HSE06 hybrid DFT run on Cl-doped amorphous In-Ga-O (one Cl_O, In:Ga = 1:2) (remark: a learned potential made the glass; not checked against measurements) finished: standard deviation over sites of the Fermi level, counted upwards from the conduction band minimum, at which the ion takes two electrons and parts into a neutral O vacancy and a distant ion (charge +1) = 0.38 eV